Calculated properties

Compound & Space group & Functional & Result \\
\hline
NpAl4 & Imma & r²SCAN & volume 19.0 Å³/atom \\
Ga$_{2}$SeS & P$\bar{3}$m1, no. 164 & r2SCAN+D4 & net magnetic moment 0.00 μB/atom \\